| compound | symmetry | system | method | remark | result | measured |
|---|---|---|---|---|---|---|
| Pt2GeSi | Pm | - | GGA-PBEsol | - | V/N 15.5 A^3/atom | - |
| In1 Mg5 (10-10) surface | P-62m, no. 189 | 4.8 Å thick film | r²SCAN | - | WF 3.69 eV | - |
| face-centered cubic elemental silver (001) surface | - | 8.1 Å thick film | GGA-PBEsol | - | average nearest-neighbour interatomic distance 2.838 Å; slab thickness d between the centres of the outermost atoms 6.009 Å; shortest interatomic contact 2.838 Å | - |
| Al3 Cu1 La1 (100) surface | I4mm, no. 107 | 4.3 Å thick film | GGA-PBEsol | - | surface energy γ 1.43 J m⁻² | - |
| MgTa2O6 | P42/mnm | (001) surface, 9.2 Å film | PET-OMat-S (machine-learned potential) | - | surface energy γ 1.81 J m⁻² | - |
| BaSrTi2O6 (BST50) | Fm-3m, no. 225 | - | PBEsol+U | doubtful: the cell and its end members may not have kept one structure | E_mix (ref. SrTiO3 and BaTiO3, both I4/mcm) 8.660 meV per atom | - |
| Ge5 Si3 Sn2 | C2, no. 5 | - | GGA-PBEsol | - | average distance from Si to its 4 nearest neighbors 2.410 Å | - |
| Cd1 Sb2 Zr1 | P3m1, no. 156 | neutral Sb self-interstitial, vs. pure elements, 36 atoms/cell | TPSS | doubtful: it includes the strain energy of another functional's geometry | E_f 0.43 eV | - |
| Co1 Pd1 (11-20) surface | P-6m2, no. 187 | 6.6 Å thick film | GGA-PBEsol | - | WF 4.68 eV | - |
| Cr1 Pt1 Sb2 (10-10) surface | P-3m1, no. 164 | 10.7 Å thick film | MACE-MPA-0 (machine-learned potential) | - | surface energy γ 0.67 J m⁻² | - |
| S7 Se1 Sn4 | P3m1, no. 156 | - | PBE+D3 | - | V/N 23.8 A^3/atom | - |
| Ge6 Si1 (100) surface | C2/m, no. 12 | H-terminated 16.3 Å slab | DFT-LDA | doubtful: it includes the strain energy of another functional's geometry | surface energy referenced to the bulk and molecular H2 0.172 J m⁻² | - |
| Bi4 Ge1 Te7 | P-3m1, no. 164 | Sb substituting for Te (site 2 of 4), 1-in-21 replacement | rev-vdW-DF2 | - | lattice parameter a 4.378 Å; c-axis lattice parameter 23.80 Å; ⟨d⟩ from the doped site to its 6 NNs 3.185 Å; volumetric strain based on volume per atom -0.831 % | - |
| Br1 In1 O3 Sn1 | Pmmm, no. 47 | Sb substituting for Sn, 1-in-4 replacement | PET-MAD-S 1.6 (machine-learned potential) | - | energy of substitution 0.34 eV | - |
| Au (gold) | Im-3m, no. 229 | (110) surface, 11.5 Å thick film | GGA-PBEsol | - | WF 5.19 eV | Au (fcc, Fm-3m): work function 5.2 eV (single crystal, (110) face) |
| wurtzite CdTe | P63mc | (10-10) surface, 12.1 Å film | GGA-PBE | - | electron affinity χ 4.12 eV | CdTe (F-43m): electron affinity 4.5 eV (300 K) |